First-principles data

[GGA-PBEsol] Ag3Cu3In2 (Pmm2), -2% uniaxial strain along [100]: largest Ag–ligand distance in the first coordination shell = 3.320 Å, mean lateral strain ε_lat = 0.822 %